DFT results

* tantalum(IV) carbide [#225], isolated 1.74 nm thick (110) slab, number of atomic layers N = 11: PBEsol on rescaled r2SCAN geometries (remark: not checked against measurements) E − E_bulk per atom at 0 K 0.285 eV per atom, energy relative to bulk, normalised to the nominal surface area (T = 0 K) 3.60 J/m²
* Cu3Al [#59], free-standing [100] NW (diameter 0.94 nm), a shorter than b, 24 atoms per repeat, as Al6Cu18: PBEsol on rescaled r2SCAN geometries (remark: not checked against measurements) E − E_bulk per atom at 0 K 0.571 eV per atom, energy relative to bulk, normalised to the nominal surface area (T = 0 K) 1.79 J/m²
* Ti [P63/mmc], free-standing 5.1 nm thick (0001) film, 22 atomic layers: RPBE on rescaled r2SCAN geometries (remark: not checked against measurements) E − E_bulk per atom at 0 K 0.078 eV per atom, energy relative to bulk, normalised to the nominal surface area (T = 0 K) 1.79 J/m²
* TiSi2 [Fddd], free-standing 3.1 nm thick (111) film, with a the shortest axis and c the longest, 50 atomic layers, both faces Si-terminated and cut 0.28 Å above the next Si layer: PBEsol on rescaled r2SCAN geometries (remark: not checked against measurements; partly reconstructed from the ideal cut) formation energy per atom relative to the bulk compound at 0 K (chemical potential of excess atoms taken from silicon in the diamond structure) 0.114 eV per atom, excess energy per unit nominal surface area at 0 K with diamond-structure silicon as the reference for surplus atoms 2.04 J/m²
* tungsten monocarbide [#187], free-standing [0001] NW (diameter 0.43 nm), 4 atoms/cell, cell formula W2C2: RPBE on rescaled r2SCAN geometries (remark: not checked against measurements; partly reconstructed from the ideal cut) E − E_bulk per atom at 0 K 2.400 eV per atom, energy relative to bulk, normalised to the nominal surface area (T = 0 K) 3.93 J/m²
* Ni2Al3 [#164], isolated 1 nm thick (11-20) slab, number of atomic layers N = 5: RPBE on rescaled r2SCAN geometries (remark: not checked against measurements) E − E_bulk per atom at 0 K 0.264 eV per atom, energy relative to bulk, normalised to the nominal surface area (T = 0 K) 1.52 J/m²